First-principles data

We ran rVV10 on a phosphorus substitutional on tellurium (PTe) (site 1 of 2) in trigonal Hf2Se3Te (space group P3m1) (substituted fraction x = 1/8) and found that its density of states within about 0.4 eV of the Fermi level is 0.186 states/eV per atom.
When the (100) face of orthorhombic PtTe5 (space group Cmmm) (film thickness 8.2 Å) is calculated with optB86b-vdW (remark: doubtful), the density of states within about 0.2 eV of the Fermi level is 0.624 states/eV per atom.
We ran GGA-PBEsol on the (100) surface of AuAsTe (space group C2/m) (17.2 Å film) and found that its surface energy is 0.50 J/m².
We ran GGA-PBEsol on a neutral In-on-Cu antisite in Cu3In7 (space group Im-3m) (40-atom cell) and found that its density of states within about 0.4 eV of the Fermi level is 0.398 states/eV per atom.
We ran r²SCAN+rVV10 on a two-dimensional (2D) nanosheet of orthorhombic CoTeI (space group Pmmn) (2-layer) and found that its cleavage energy is 0.32 J/m².
We ran r²SCAN on the (11-20) face of hexagonal UPt2Sn (space group P63/mmc) (film thickness 6.2 Å) (remark: doubtful) and found that its magnetic moment is 0.39 μB per atom.
When Ba4Ga3Ge (space group Pmm2) is calculated with HSE, the density of states within about 0.4 eV of the Fermi level is 0.699 states/eV per atom.
When the (100) face of monoclinic In5P3Sb2 (space group C2) (film thickness 19.4 Å) is calculated with GGA-PBEsol, the electron affinity is 3.69 eV.
When a neutral sulfur monovacancy (VS) (site 1 of 3) in trigonal TaMoS3Se (space group P-3m1) (supercell of 36 atoms) is calculated with HSE, the density of states within about 0.4 eV of the Fermi level is 0.307 states/eV per atom.
We ran r²SCANh on a neutral Te vacancy (next to 2 Cd and 2 Hg) in CdHg2SeTe2 (space group Imm2) (30-atom cell) and found that its computed widest gap near the Fermi level is 0.990 eV and its computed gap between filled and empty levels is 0.990 eV.
We ran GGA-PBEsol on the (110) surface of Zr3Pd2Al (space group P4/mmm) (8.5 Å film) and found that its work function is 3.88 eV.
When tetragonal Ti4Nb3C3N4 (space group I4mm) is calculated with vdW-DF (remark: doubtful: it includes the strain energy of another functional's geometry), the formation energy is -1.34 eV per atom.
We ran GGA-PBEsol on a nitrogen substitutional on oxygen (NO) (next to 1 Cd, 3 Na and 2 Sn) in monoclinic Na2CdSnO4 (space group P2/m) (substituted fraction x = 1/16) (remark: doubtful) and found that its computed widest gap near the Fermi level is 0.828 eV.
When monoclinic Bi4MoWO12 (space group C2) is calculated with r²SCAN, the mean distance from W to its 4 nearest neighbours is 1.836 Å and the mean distance from Mo to its 4 nearest neighbours is 1.818 Å.
When Fe substituting for Co (site 1 of 5) in Ru3Ir2Co5 (space group P3m1) (6.67% Fe) is calculated with GGA-PBEsol (remark: doubtful), the net spin moment of the cell is 25.16 μB.
When HfPdCuGa (space group F-43m) is calculated with rev-vdW-DF2, the density of states within about 0.4 eV of the Fermi level is 0.370 states/eV per atom.